Computed values

## Ra3Pd2 in P6_3/mmc, hexagonal
DFT-r2SCAN results
volume: 43.9 Å³ per atom

## NaBa2AlO4 in Cmc21
DFT-r2SCAN results
net magnetic moment: 0.00 μB per atom